DFT results

compound; symmetry; theory; remark; formation energy [eV/atom]; experimental value
Ca-Ir-Ru-Sn compound CaIrRuSn2; I-4m2; revTPSS; -; -0.31; -
CsK3S2; P-4m2; GAM; -; -0.88; -
V-Pd-Cu compound V3PdCu; I4mm; GGA-PBEsol; -; -0.12; -
S4SeTeZn6; P3m1; GGA-PBEsol; -; -0.69; -
Co-Ni-Au compound Co4NiAu; P4/mmm; HSE; -; -0.06; -
Zr-Ru compound Zr2Ru; P-3m1; r2SCAN-L; -; -0.30; -
AgMn2GaSe4 (silver manganese gallium selenide); I-42m; GGA-PBEsol; not the ground state; -0.31; -
Mn4Pd4BiSb3 (manganese palladium bismuth antimonide); P-43m; r²SCAN; -; -0.44; -
Ca-Ag-In compound CaAg5In; I-4m2; GGA-PBEsol; -; -0.20; -
HfTaW; Imma; PET-MAD-S 1.6 (machine-learned potential); -; -0.10; -
Ta6Te3S; Amm2; vdW-DF-cx; doubtful: it includes the strain energy of another functional's geometry; -0.33; -
ReS3SeV; P3m1; SCAN+rVV10; -; -0.64; -
BiBr5CdClIn; P1; rev-vdW-DF2; doubtful: it includes the strain energy of another functional's geometry; -1.00; -
SrHSI; P63mc; DFT-LDA; doubtful: it relaxed to a cell whose proportions differ from the given one's by over 8%; -1.56; -
Na2AgCl3 (sodium silver chloride); Immm; GGA-PBEsol; -; -1.37; -
CdSe (cadmium selenide); R3m; r²SCAN; -; -0.76; CdSe (α (hexagonal), P63mc): formation enthalpy = -136 kJ/mol (298 K)
NaSbSe2; R-3m; PET-OMat-S+D3(BJ) (machine-learned potential); -; -0.67; -
Br2Cl4HfNa2; I4/m; GGA-PBEsol; -; -1.78; -
ordered HgS0.6Te0.4; I-4m2; MACE-MPA-0 (machine-learned potential); -; -0.14; -
Nb-Mo compound Nb3Mo5; Im-3m; PET-OMAD-S (machine-learned potential); -; -0.09; -
FrLi3S2 (francium lithium sulfide); P-3m1; r²SCAN; -; -1.17; -
KCuS (potassium copper sulfide); Cmcm; GGA-PBEsol; -; -0.73; -
ordered Cd0.2Zn0.8S0.2Te0.8; Imm2; HSE; -; -0.66; -
N2SiZn; R3m; PBEsol+D3; doubtful: it includes the strain energy of another functional's geometry; -0.65; -